LDA gives Ti₂CoAl (space group I4/mmm, tetragonal) (remark: doubtful: it includes the strain energy of another functional's geometry) a formation energy of -0.44 eV/atom.

rVV10 predicts that AgCuTeO₄ (space group I-4, tetragonal) has a formation energy of -0.59 eV/atom.

SevenNet-0 (machine-learned potential) predicts that Nb₈Cd (space group I4/mmm, tetragonal) has a formation energy of 0.09 eV/atom.

r2SCAN gives MgAg₂SnS₄ (space group P-42m, tetragonal) a formation energy of -0.66 eV/atom.

SevenNet-0 (machine-learned potential) predicts that TiHfMn₄ (space group P-3m1, trigonal) has a formation energy of -0.30 eV/atom.

GAM gives LaAgSeTe (space group R-3m, rhombohedral) (remark: doubtful: it includes the strain energy of another functional's geometry) a formation energy of -0.88 eV/atom.

r2SCAN predicts that CrFe3 (space group R-3m) (remark: doubtful: it includes the strain energy of another functional's geometry) has a formation energy of 0.21 eV/atom.

r²SCAN+rVV10 predicts that Sr₂RuPt₃Si₄ (space group P-4m2, tetragonal) has a formation energy of -0.94 eV/atom.

r²SCAN+rVV10 predicts that C₈H₄Cr₂S₈P₂ (space group Cmce, orthorhombic) has a formation energy of 0.41 eV/atom.

HSE06 gives rhombohedral calcium uranate (remark: doubtful: it includes the strain energy of another functional's geometry) a formation energy of -3.37 eV/atom. In the lab, it shows a formation enthalpy of -2002.3 kJ/mol, or -3.4587 eV/atom (298.15 K, solution calorimetry).

PBEsol gives ZrW₂AlC₄ (space group C2/m, monoclinic) a formation energy of -0.17 eV/atom.

LDA predicts that WPdTe₃Se (space group P3m1, trigonal) has a formation energy of -0.02 eV/atom.

PET-MAD-S 1.6 (machine-learned potential) predicts that Sr₄Ag₃Ga (space group Pmm2, orthorhombic) has a formation energy of -0.33 eV/atom.

r2SCAN gives La4Al3Ga (space group C2/m) a formation energy of -0.50 eV/atom.

PBEsol predicts that Sn₂SiGeO₈ (space group I-4m2, tetragonal) has a formation energy of -1.91 eV/atom.

PBEsol gives MnFe₈Ru₃Pd₄ (space group P4mm, tetragonal) (remark: doubtful) a formation energy of 0.08 eV/atom.

PBEsol gives ZnCd₃Ta₂Pd₁₈ (space group I4mm, tetragonal) a formation energy of -0.39 eV/atom.

BEEF-vdW gives La4CoPdSn8 (space group Cm) (remark: doubtful: it includes the strain energy of another functional's geometry) a formation energy of -0.62 eV/atom.

r2SCAN predicts that La2Li2HfZrPt4 (space group C222) has a formation energy of -0.91 eV/atom.

rev-vdW-DF2 gives IrPt (space group I4₁/amd, tetragonal) (remark: doubtful: it includes the strain energy of another functional's geometry) a formation energy of 0.07 eV/atom.

r2SCAN predicts that LaAuGa₆ (space group P4/mmm, tetragonal) has a formation energy of -0.48 eV/atom.

PBEsol predicts that CsInBiH (space group P3m1, trigonal) has a formation energy of -0.26 eV/atom.

LDA predicts that pyrite-type manganese ditelluride (remark: doubtful: it includes the strain energy of another functional's geometry) has a formation energy of 0.22 eV/atom. Measurements on it find a formation enthalpy of -30 kcal/mol (298 K).

MACE-MPA-0 (machine-learned potential) gives LaCoBi₂ (space group P4/nmm, tetragonal) a formation energy of -0.44 eV/atom.